First-principles data

ωB97M-V/SMD//B3LYP-D4 predicts that the aqueous cleavage of the Si-N bond of Si(CH3)3-NHSiH3 (a cluster model of SiCN) by acid hydrolysis with H3O⁺ (3 further explicit waters, etchant at 1 mol/L, an alternative to the lowest path found, direct path with no adduct) (remark: this method missed its lab check; ωB97M-V's Si-N barriers are far below those from measured etch rates) has a Gibbs free energy of activation ΔG‡ at 25 °C for the greatest climb from the reactants or any previously reached minimum of 35.3 kJ mol⁻¹.

PBEsol predicts that Al₀.₇₅Sc₀.₂₅N (wurtzite), La content 2.08% of cation sites (zero external stress, random alloy modelled by one Al₃₅Sc₁₂LaN₄₈ SQS) (remark: the same calculation in HSE06 missed its lab check) has a theoretical VBM–CBM gap (counting any defect levels) of 3.2 eV.

rev-vdW-DF2 gives the band of the scissor of OH2 bonded to Zn (4 modes per cell) on hydroxylated wurtzite ZnO(10-10), with 3.0 terminal OH, 3.0 bridging OH and 3.0 H2O per nm² (1.3 nm² cell) (remark: such values missed their lab check in r2SCAN+rVV10) a harmonic freq. (intensity-weighted avg.) of 1641 cm^-1.

r²SCAN+rVV10 predicts that the reaction [C2H2N3]* + HfCl4 → Cl* + [C2H2N3]HfCl3 at a full inhibitor layer of 1,2,4-triazole (bound by triazole + OH* → C2H2N3* + H2O; 3.4 per nm²), less one molecule per cell, on a-SiO₂ slab with 4.1 surface OH per nm² (surface cell area 1.45 nm²) (remark: not checked against measurements; one patch of a glass that a learned potential made; the slab has a lower form) has an energy of the transition state with respect to the separated reactants of -0.05 eV, a barrier height measured from the adsorbed state of 1.64 eV, a reaction energy from the separated reactants to the adsorbed products of -1.30 eV and a reaction energy to the fully separated products, referenced to the separated reactants of 0.23 eV.

LAK on r²SCAN geometries gives an O atom (of a hydroxyl; neighbours Ga at 1.85 Å (which has 5 O), Ga at 2.04 Å (5 O); H at 0.982 Å; 0.98 Å from the defect) at interstitial H (charge +1; as a hydroxyl; nearest metals Zn at 2.4 Å, Ga at 2.4 Å, Ga at 2.5 Å, Ga at 2.5 Å and Zn at 2.6 Å) in In-Ga-Zn oxide (amorphous, 1:3:6 metal atomic ratio) (remark: such values missed their lab check; a learned potential made the glass; includes a lasting rearrangement of the glass) a ¹⁷O quadrupole coupling C_Q (eQV_zz/h) of 6.46 MHz and an electric field gradient asymmetry parameter of 0.70.

harmonic transition-state theory on r²SCAN+rVV10//rev-vdW-DF2 predicts that the surface step Al(CH₃)₂Cl* + TiF₄* → Al(CH₃)₂ClF* + TiF₃* on the aluminum-terminated (110) face of Al₃Ti (remark: the same calculation in rev-vdW-DF2 missed its lab check on barriers; may include the slab's own magnetism; only an estimate, as no saddle converged) has a log10 of the reverse rate coefficient in s⁻¹ per surface site at 300 °C, for unit coverages of the reacting species of 3.7.

LAK on r²SCAN geometries gives a Ga atom (bonded to 4 O; 3.57 Å from the defect) at an O vacancy (charge +2; the missing O was bonded to 2 In and 1 Ga; nearest metals In at 2.3 Å, In at 2.5 Å, Ga at 3.0 Å, In at 3.2 Å and Ga at 3.4 Å) in a-InGaZnO₄ (remark: such values missed their lab check; a learned potential made the glass) a C_Q(⁷¹Ga) of 14.2 MHz.

rev-vdW-DF2 predicts that CO adsorbed on W(110) has a ΔZPVE on adsorption of 0.05 eV, a net QTAIM charge on the adsorbate of -1.06 e, a ΔWF on adsorption, 1.14 nm² per adsorbate of 0.16 eV and a highest harmonic wavenumber of the adsorbate of 1396 cm^-1.

HSE06 on r²SCAN geometries gives an In atom (bonded to 6 O at 2.03 to 2.62 Å) in In-Ga-Zn oxide (amorphous, 2:3:1 metal atomic ratio) (quenched sample no. 2, free of defects) (remark: such values missed their lab check, which had only other elements; a learned potential made the glass) a ¹¹⁵In C_Q of -274 MHz.

RPBE//r²SCAN+rVV10 gives the etch step *HfBr3 + HBr(g) → *HfBr3-Br + H (on 1 O) (HBr splitting its H-Br bond; once the site has reacted with 3 HBr) on bare a-HfO₂ slab (1.19 nm² supercell) (remark: not checked against measurements; a higher saddle may lie on the way; a lower path may exist; a surface atom is also pulled from its site; one patch of a glass that a learned potential made; the saddle covers only a later part of the step; the saddle may be that of another motion) an activation barrier from the start of the path of 0.00 eV, an ETS − E_separated reactants of -0.97 eV and an overall energy barrier (largest energy rise from any state to any later state) of 0.12 eV.

rev-vdW-DF2 gives N(CH₃)₂(a) + N₂H₄(a) → HN(CH₃)₂(a) + NH₂NH(a) on a Mo(111) surface (remark: this method missed its lab check) a reaction barrier referenced to the separately adsorbed reactants of 0.35 eV.

r2SCAN predicts that TiSi2 (Fddd) (C54 structure, axes b < a < c, in tension along [100], other stresses relaxed) has a stored elastic energy at 11.2% elongation of 127.4 meV atom⁻¹, a stored elastic energy at 11.6% elongation of 133.3 meV atom⁻¹, a stored elastic energy at 11.9% elongation of 138.5 meV atom⁻¹, a stored elastic energy at 12.2% elongation of 144.0 meV atom⁻¹ and a stored elastic energy at 12.5% elongation of 149.2 meV atom⁻¹.

rev-vdW-DF2 gives an isolated Ru adatom on the bare NiAl(110) surface (remark: the same calculation in r2SCAN+rVV10 missed its lab check on barriers) an activation energy for adatom hopping along the easiest direction of 0.581 eV.

r²SCAN+rVV10 with PBEsol's Born charges and ε∞ predicts that perovskite-type SrTiO₃ in which barium replaces 3 of the strontium atoms in 4 formula units (lowest arrangement found, (111) film clamped to the lattice of SrRuO3, space group Pm, pseudocubic axes a ≤ b ≤ c, single domain at 0 K and fixed strain) (remark: this method missed its lab check; for one orientation of the dopants; the cell is polar, so this may be a frozen ferroelectric's response; r2SCAN+rVV10 missed a lab check of how strain shifts anatase's soft mode; omits the quantum motion that keeps real SrTiO3 non-polar) has a change in out-of-plane polarization from 0 to 1 MV/cm, for the softer sign of the field of 7.86 μC cm⁻² and an energy-storage density W at 1 MV/cm normal to the film in the softer sense of 4.50 J/cm³.

optB88-vdW//rev-vdW-DF2 predicts that the elementary step CH₃CH* + * → CH₃* + CH* on Si-terminated CoSi₂(111) (remark: not checked against measurements) has a reaction energy E_rxn, non-interacting separate adsorbates of 0.66 eV.

r²SCAN+rVV10 gives a wurtzite AlN(0001) slab between two CoAl(110) contacts held at equal potential (8 cation layers thick, CsCl-type CoAl strained to match the film, single domain with abrupt interfaces, layers numbered along the polarization direction) (remark: not checked against measurements) a mean QTAIM charge of the cations in cation plane 7 of 2.40 e and a mean QTAIM charge of the cations in cation plane 8 of 2.27 e.

ωB97X-D3(BJ) predicts that gaseous ZrOF⁻ (singlet, anion of: fluorooxozirconium) has a mode 1 harmonic frequency (3 modes sorted low to high) of 208 cm^-1, a mode 2 harmonic frequency (3 modes sorted low to high) of 572 cm^-1 and a mode 3 harmonic frequency (3 modes sorted low to high) of 935 cm^-1.

r2SCAN gives polar orthorhombic (Pca21) ZrO2 ((111) film at +1% biaxial strain, single domain, axis 1 the long one and 3 along the polarization as counted from fluorite) (remark: not checked against measurements) an elastic stiffness C44 of 83 GPa, an elastic stiffness C55 of 75 GPa and an elastic stiffness C66 of 113 GPa.

PBEsol on rescaled r²SCAN geometries predicts that the Ru-H pair (Ru on Al's site and interstitial H) in Al (Fm-3m) (108-site supercell, 3.34 Å apart, sharing 3 host neighbours, H beside 6 Al) (remark: not checked against measurements; takes r2SCAN's k-mesh correction, which is too large for this functional) has a binding energy Eb (positive values indicate an attractive interaction) of -0.020 eV.

r²SCAN+rVV10 predicts that the reaction Hf(NMe2)4 → C8H23HfN4* + H* (by C-H scission; Hf(NMe2)4 = tetrakis(dimethylamido)hafnium) at a full inhibitor layer of butyl(dimethylamino)dimethylsilane (bound by SiMe2(nBu)(NMe2) → SiC8H20N* + ½ H2; 1.3 per nm²) on clean (111) surface of copper (surface cell area 1.48 nm²) (remark: not checked against measurements) has an energy of the transition state with respect to the separated reactants of 0.46 eV, a barrier height measured from the adsorbed state of 1.34 eV and a reaction energy from the separated reactants to the adsorbed products of -0.01 eV.

HSE06 gives polar orthorhombic (Pca21) Hf0.5Zr0.5O2 with Al on 18.8% of the cation sites and compensating vacancies on 4.69% of the O sites (stress-free, one quasi-random Hf13Zr13Al6O61 cell, single domain, axis 1 the long one and 3 along the polarization as counted from fluorite) (remark: not checked against measurements) an e33 of -2.27 C/m2, an e31 of -2.01 C/m2, an e32 of -1.72 C/m2, an e15 of -0.18 C/m2 and an e24 of 0.52 C/m2.

r²SCAN+rVV10//rev-vdW-DF2 gives the elementary step SiFCH₃* + * → CH₃* + SiF* on Si-terminated NbSi₂(10-12) (remark: not checked against measurements) a reaction energy E_rxn, non-interacting separate adsorbates of -0.57 eV.

BEEF-vdW on rev-vdW-DF2 geometries gives an ordered monolayer of the carboxylic acid C5H10O2 (R-COOH → RCOO* + ½ H2, R = butyl) on pristine (111) facet of Ag (packing density 5.56 molecules/nm², 2 per supercell) (remark: this kind of calculation missed its lab check; such changes were mostly too negative) a Φ_coated − Φ_uncoated of -0.06 eV.

HSE06+rVV10 on r²SCAN+rVV10 geometries gives lone iridium atom on a free-standing one-layer 1T-PtSe₂ membrane with one missing Se atom in the top face (remark: the same calculation in r2SCAN+rVV10 missed its lab check) a binding energy at the most stable site, relative to the free atom (positive = bound) of 5.59 eV and an energy at the global minimum site vs. adatom on the pristine sheet of -2.20 eV.

r2SCAN gives F on O's site next to Mg on Al's site in alpha-Al2O3 (R-3c) (charge 0, atom: F with 3 Al at 1.88 to 2.17 Å and 1 Mg at 1.98 Å, part of the defect) a ground-state q_Bader(F) of -0.92 e.

r2SCAN gives Sc-doped wurtzite AlN with Sc on 41.7% of cation sites, filling adjacent (0001) planes one after another (unstrained single-domain Al₂₈Sc₂₀N₄₈ supercell) an e33 of 1.65 C/m2, an e31 of -0.51 C/m2, an e15 of -0.32 C/m2 and an effective piezoelectric stress coefficient e31,f of a clamped film of -1.38 C/m2.

LAK on r²SCAN geometries predicts that a Ga atom (neighbours O at 1.81, 1.83 and 1.87 Å; nearest metal Zn at 2.77 Å; 1.87 Å from the defect) with the most spin in its sphere at an O vacancy (charge +1; the missing O was bonded to 1 In, 1 Ga and 2 Zn; nearest metals Ga at 1.9 Å, Zn at 1.9 Å, In at 2.1 Å, Zn at 2.4 Å and In at 3.3 Å) in In-Ga-Zn oxide (amorphous, 1:1:2 metal atomic ratio) (remark: a learned potential made the glass; it may ionize in a larger cell; this form is never the stable one in HSE06) has a s-projected atomic spin population (PAW sphere) of 0.054 electrons, an α minus β p-electron population in the atom's PAW sphere of 0.077 electrons and an on-site d spin population (PAW sphere) of 0.012 electrons.

HSE06-D3(BJ)//r²SCAN+rVV10 with a CCSD(T) cluster correction predicts that the reaction Si2H6(g) → SiH3* + SiH3* (dissociative adsorption) at the two atoms of one dimer (bare Si and bare Si) on otherwise H-covered Si(001)-2×1, with one C atom just under the site (2.36 nm² cell) (remark: not checked against measurements) has an E_ads of the unreacted molecule (negative = bound) of -0.53 eV and a reaction energy from separated reactants to product of -2.80 eV.

a collision-limit estimate on CCSD(T)//PBE0-D3(BJ) predicts that the gas-phase reaction GaH2Me → GaHMe + H (remark: not checked against measurements) has an upper bound on log10(k∞/s⁻¹) at 200 °C of -20.4, an upper bound on log10(k∞/s⁻¹) at 300 °C of -13.8 and an upper bound on log10(k∞/s⁻¹) at 400 °C of -9.2.

transition-state theory on ωB97M-V//r²SCAN+rVV10 gives methanesulfonic acid adsorbed on amorphous Si3N4 with 4.3 NH2 and 4.3 NH per nm² (1.16 nm² cell, gas at 10 Pa) (remark: not checked against measurements; one patch of a glass that a learned potential made; the slab has a lower form) a log10(equilibrium coverage) of the molecularly adsorbed species at 250 °C, as a fraction of sites and with reactions neglected of -3.6.

transition-state theory on rev-vdW-DF2//r²SCAN+rVV10 gives MoOCl4 adsorbed on a full inhibitor layer of pyridine (bound by pyridine → C5H4N* + ½ H2; 4.5 per nm²), less one molecule per cell, on bare TiN(100) (1.78 nm² cell) (remark: not checked against measurements; with estimated vibrations) a molecular desorption activation energy from the local Arrhenius slope at 400 °C of 2.28 eV, a 250 °C rate constant for desorption as the intact molecule, as log10(k/s⁻¹) of -3.7, a 400 °C rate constant for desorption as the intact molecule, as log10(k/s⁻¹) of 1.2 and a 550 °C rate constant for desorption as the intact molecule, as log10(k/s⁻¹) of 4.3.

ωB97M(2)//PBE0-D3(BJ) predicts that the gas-phase reaction BiH2(OMe) → BiH + MeOH (remark: not checked against measurements; spin-orbit coupling is treated only roughly) has a reaction enthalpy change, ΔH_rxn (298 K) of 4.6 kJ mol⁻¹.